Computed values

We ran DFT-LDA on InSb2O4Br (#123) and found that its harmonic average of the effective mass of holes over crystal directions is 0.780 m_e, its arithmetic mean of the Voigt and Reuss shear moduli is 46.84 GPa, its Young's modulus (Voigt–Reuss–Hill average) is 120.0 GPa, its second-order elastic constant C11 is 191.6 GPa and its second-order elastic constant C12 is 125.7 GPa.
When NaNbSe3 (#148) is calculated with HSE (remark: without LO-TO splitting), the maximum zone-center phonon frequency (no LO-TO splitting) is 282 cm⁻¹.
When Sc2NiAg (#123) is calculated with rSCAN, the enthalpy of formation is -0.4 eV/atom.
We ran GGA-PBEsol on YInSc2Te2 (#99) (+0.8% (001) biaxial strain) and found that its frequency of the lowest Γ-point optical mode (negative values denote imaginary frequencies) is 37.31 cm⁻¹.
When ordered MgS0.2Se0.8 (#71) (under an applied pressure of 4 GPa) is calculated with r²SCAN, the maximum distance from S to its first-shell neighbors is 2.660 Å and the volume change is -5.050 %.
We ran r2SCAN+D3(BJ) on Rb2PdF2IBr (#6) (remark: doubtful) and found that its harmonic average of the effective mass of holes over crystal directions is 1.241 m_e.
We ran PET-OMAD-S (machine-learned potential) on SrCa2LiN (#123) and found that its arithmetic mean of the Voigt and Reuss shear moduli is 22.93 GPa, its Young's modulus (Voigt–Reuss–Hill average) is 57.05 GPa, its second-order elastic constant C11 is 75.22 GPa, its second-order elastic constant C12 is 20.94 GPa, its second-order elastic constant C13 is 19.26 GPa and its second-order elastic constant C33 is 65.82 GPa.
When HfZrPtSe6 (#156) (-1% (0001) biaxial strain) is calculated with rVV10 (remark: without LO-TO splitting), the maximum zone-center phonon frequency (no LO-TO splitting) is 252 cm⁻¹.
When NiPtBr6 (R-3) is calculated with HSE (remark: not the ground state), the enthalpy of formation is -0.5 eV/atom.
We ran HISS on NbWRu6Si4 (#139) (under uniaxial strain of +0.5% in the [001] direction) and found that its V/N is 13 Å3/atom.
We ran r2SCANh on ordered Rb0.75K0.25I (#65) (-3% (001) biaxial strain) and found that its calculated VBM–CBM gap is 5.0 eV.
We ran rMS-RPBEl on NbNi2Si2 (#69) and found that its mean density of states in a window of roughly ±0.4 eV centred on EF is 0.558 states/eV per atom.
When EuVNiAs2 (#119) is calculated with GGA-PBEsol, the second-order elastic constant C13 is 63.87 GPa, the second-order elastic constant C33 is 82.40 GPa, the second-order elastic constant C44 is 40.64 GPa, the largest atomic spin magnetic moment is 6.798 μB, the VRH Poisson's ratio is 0.295 and the polycrystalline longitudinal sound velocity is 4.127 km s⁻¹.
When LuScAu2O6 (#10) (under biaxial strain of +4.5% in the (100) plane, other dimensions fixed) is calculated with HSE, the calculated minimum direct band gap is 1.674 eV, the strain energy is 63.91 meV atom⁻¹ and the half-trace of the in-plane stress tensor (compression negative) is 15.35 GPa.
When H4SnP2F2 (#12) is calculated with HSE06+D3(BJ) (remark: doubtful: the cell is unstable against strain in DFT), the arithmetic mean of the Voigt and Reuss shear moduli is 8.97 GPa, the Young's modulus (Voigt–Reuss–Hill average) is 23.53 GPa and the VRH Poisson's ratio is 0.312.
When Be3MgSeTe3 (#160) is calculated with r²SCAN, the calculated density is 4.489 g/cm^3, the mean nearest-neighbor separation is 2.413 Å, the a-axis lattice constant is 4.031 Å, the unit-cell edge length c is 40.46 Å and the mean distance d_avg of the 4 nearest atoms from the Mg site is 2.700 Å.